{"compound": "substitutional Ti at the Ru site 2.2 Å below the Ru/Si-terminated (110) surface of CsCl-type RuSi", "method": "r²SCAN+rVV10 on rescaled rev-vdW-DF2 geometries", "remark": "the same calculation in rev-vdW-DF2 missed its lab check on pure metals", "substitution energy (Ti taken from solid Ti, Ru returned to solid Ru) [eV]": 0.51, "segregation energy (from the like site 4.2 Å deep, negative if this site is favored) [eV]": -0.73}
{"compound": "Ta in place of one Si atom in the top plane of the Co/Si-terminated CoSi(100) surface", "method": "r²SCAN+rVV10 on rescaled rev-vdW-DF2 geometries", "remark": "the same calculation in rev-vdW-DF2 missed its lab check on pure metals; the slab may have a lower magnetic state; the clean slab may be magnetic", "substitution energy (Ta taken from solid Ta, Si returned to solid Si) [eV]": 1.20}
{"compound": "N_W defect 1.2 Å beneath the Si-terminated surface of tetragonal WSi2(112)", "system": "N moves off-site on relaxation", "method": "RPBE on rescaled rev-vdW-DF2 geometries", "remark": "the same calculation in rev-vdW-DF2 missed its lab check on pure metals", "substitution energy (N taken from gaseous NH3 minus 3/2 H2, W returned to solid W) [eV]": 2.77, "segregation energy (from the like site 5.1 Å deep, negative if this site is favored) [eV]": -2.06}
{"compound": "Pt_Ir defect 4.4 Å beneath the Al/Ir-terminated (110) surface of IrAl", "method": "RPBE on rescaled rev-vdW-DF2 geometries", "remark": "the same calculation in rev-vdW-DF2 missed its lab check on pure metals", "substitution energy (Pt taken from solid Pt, Ir returned to solid Ir) [eV]": 0.19}
{"compound": "B in place of one Si atom 4.4 Å below the Si-terminated C54-TiSi2(111) surface", "system": "axes a < b < c", "method": "BEEF-vdW on rescaled rev-vdW-DF2 geometries", "remark": "the same calculation in rev-vdW-DF2 missed its lab check on pure metals; the clean surface is partly reconstructed", "substitution energy (B taken from gaseous BH3 minus 3/2 H2, Si returned to solid Si) [eV]": 0.51}
{"compound": "ferromagnetic Co(0001) with one Co atom at a depth of 4.0 Å replaced by Si", "method": "BEEF-vdW on rescaled rev-vdW-DF2 geometries", "remark": "the same calculation in rev-vdW-DF2 missed its lab check on pure metals", "substitution energy (Si taken from solid Si, Co returned to ferromagnetic solid Co) [eV]": -0.84}
{"compound": "single substitutional Sb impurity in the surface plane of Pd(111)", "method": "BEEF-vdW on rescaled rev-vdW-DF2 geometries", "remark": "the same calculation in rev-vdW-DF2 missed its lab check on pure metals", "substitution energy (Sb taken from gaseous SbH3 minus 3/2 H2, Pd returned to solid Pd) [eV]": -3.82, "segregation energy (from the like site 4.5 Å deep, negative if this site is favored) [eV]": -0.44}
{"compound": "Ag in place of one Rh atom 2.2 Å below the Rh(111) surface", "method": "rev-vdW-DF2", "remark": "this method missed its lab check on pure metals", "substitution energy (Ag taken from solid Ag, Rh returned to solid Rh) [eV]": 1.12, "segregation energy (from the like site 4.3 Å deep, negative if this site is favored) [eV]": -0.07}
{"compound": "Si in place of one Ni atom 0.1 Å below the Ni/Si-terminated NiSi(010) surface", "system": "axes b < a < c", "method": "r²SCAN+rVV10 on rescaled rev-vdW-DF2 geometries", "remark": "the same calculation in rev-vdW-DF2 missed its lab check on pure metals", "substitution energy (Si taken from solid Si, Ni returned to ferromagnetic solid Ni) [eV]": 0.74, "segregation energy (from the like site 5.0 Å deep, negative if this site is favored) [eV]": -1.99}
{"compound": "single substitutional Mg impurity in the surface plane of Ru(10-10)", "method": "RPBE on rescaled rev-vdW-DF2 geometries", "remark": "the same calculation in rev-vdW-DF2 missed its lab check on pure metals", "substitution energy (Mg taken from solid Mg, Ru returned to solid Ru) [eV]": -0.96, "segregation energy (from the like site 4.6 Å deep, negative if this site is favored) [eV]": -1.57}
{"compound": "Mn in place of one Mo atom in the top plane of the Mo(110) surface", "method": "BEEF-vdW on rescaled rev-vdW-DF2 geometries", "remark": "the same calculation in rev-vdW-DF2 missed its lab check on pure metals", "substitution energy (Mn taken from a free Mn atom, Mo returned to solid Mo) [eV]": -3.41, "segregation energy (from the like site 4.4 Å deep, negative if this site is favored) [eV]": -0.53}
{"compound": "amorphous Ru37Ta37N26 with one Ru atom replaced by Au", "system": "mean value over the sites sampled", "method": "DFT (r2SCAN)", "remark": "not checked against measurements; a learned potential made the glass; only 2 sites gave a value", "substitution energy (against bulk Au and bulk Ru) [eV]": 0.72}
{"compound": "Hf_Mo in MoSi2(10-11) (hexagonal, Si termination, site depth 1.7 Å)", "method": "RPBE on rescaled rev-vdW-DF2 geometries", "remark": "the same calculation in rev-vdW-DF2 missed its lab check on pure metals", "substitution energy (Hf taken from solid Hf, Mo returned to solid Mo) [eV]": -0.28, "segregation energy (from the like site 4.6 Å deep, negative if this site is favored) [eV]": -0.59}
{"compound": "one oxygen atom incorporated on the cobalt sublattice of CoSi2 at 3.8 Å below the silicon-terminated (111) face", "system": "O moves off-site on relaxation", "method": "r²SCAN+rVV10 on rescaled rev-vdW-DF2 geometries", "remark": "the same calculation in rev-vdW-DF2 missed its lab check on pure metals; the thin clean slab is slightly more stable with its upper planes slid", "substitution energy (O taken from gaseous H2O minus H2, Co returned to ferromagnetic solid Co) [eV]": 1.95}
{"compound": "Ge in place of one Co atom 2.1 Å below the Al/Co-terminated CoAl(110) surface", "method": "rev-vdW-DF2", "remark": "this method missed its lab check on pure metals; metastable, as a structure with a displaced host atom lies over 1 eV lower", "substitution energy (Ge taken from solid Ge, Co returned to ferromagnetic solid Co) [eV]": 1.66, "segregation energy (from the like site 4.1 Å deep, negative if this site is favored) [eV]": -1.04}
{"compound": "C in place of one Si atom 0.4 Å below the Si-terminated NbSi2(10-12) surface", "system": "C relaxes off the site", "method": "BEEF-vdW on rescaled rev-vdW-DF2 geometries", "remark": "the same calculation in rev-vdW-DF2 missed its lab check on pure metals", "substitution energy (C taken from gaseous CH4 minus 2 H2, Si returned to solid Si) [eV]": 2.96, "segregation energy (from the like site 4.1 Å deep, negative if this site is favored) [eV]": -1.41}
{"compound": "P_Ti in γ-TiAl(110) (Al termination, site depth 4.2 Å)", "system": "orientation given in four-atom-cell notation", "method": "rev-vdW-DF2", "remark": "this method missed its lab check on pure metals", "substitution energy (P taken from gaseous PH3 minus 3/2 H2, Ti returned to solid Ti) [eV]": -0.56}
{"compound": "amorphous WN with one W atom replaced by Ga", "system": "mean value over the sites sampled", "method": "RPBE on r²SCAN geometries", "remark": "not checked against measurements; a learned potential made the glass", "substitution energy (against bulk Ga and bulk W) [eV]": 1.06}
{"compound": "amorphous Cu50Ta50 with one Ta atom replaced by Ag", "system": "mean value over the sites sampled", "method": "DFT (r2SCAN)", "remark": "not checked against measurements; a learned potential made the glass; only 2 sites gave a value", "substitution energy (against bulk Ag and bulk Ta) [eV]": 1.02}
{"compound": "one Ga atom filling a monovacancy 1.8 Å beneath the Ir(100) surface", "method": "BEEF-vdW on rescaled rev-vdW-DF2 geometries", "remark": "the same calculation in rev-vdW-DF2 missed its lab check on pure metals; the real surface reconstructs, unlike this one", "substitution energy (Ga taken from gaseous GaH3 minus 3/2 H2, Ir returned to solid Ir) [eV]": -1.71, "segregation energy (from the like site 3.8 Å deep, negative if this site is favored) [eV]": -0.10}
{"compound": "Ag_Rh defect 2.3 Å beneath the Al/Rh-terminated (110) surface of RhAl", "method": "r²SCAN+rVV10 on rescaled rev-vdW-DF2 geometries", "remark": "the same calculation in rev-vdW-DF2 missed its lab check on pure metals", "substitution energy (Ag taken from solid Ag, Rh returned to solid Rh) [eV]": 2.18, "segregation energy (from the like site 4.3 Å deep, negative if this site is favored) [eV]": -0.55}
{"compound": "O in place of one Si atom 1.4 Å below the Si-terminated MnP-type RhSi(011) surface", "system": "axes b < a < c, O relaxes off the site", "method": "BEEF-vdW on rescaled rev-vdW-DF2 geometries", "remark": "the same calculation in rev-vdW-DF2 missed its lab check on pure metals", "substitution energy (O taken from gaseous H2O minus H2, Si returned to solid Si) [eV]": 2.62, "segregation energy (from the like site 4.2 Å deep, negative if this site is favored) [eV]": -1.10}
{"compound": "single C_Si defect 1.4 Å beneath the Si-terminated NiSi2(111) surface", "system": "C moves off-site on relaxation", "method": "RPBE on rescaled rev-vdW-DF2 geometries", "remark": "the same calculation in rev-vdW-DF2 missed its lab check on pure metals; metastable, as a structure with a displaced host atom lies lower", "substitution energy (C taken from gaseous CH4 minus 2 H2, Si returned to solid Si) [eV]": 4.93}
{"compound": "amorphous Ta50N32O18 with one Ta atom replaced by Rh", "system": "mean value over the sites sampled", "method": "PBEsol on r²SCAN geometries", "remark": "not checked against measurements; a learned potential made the glass", "substitution energy (against bulk Rh and bulk Ta) [eV]": 0.82}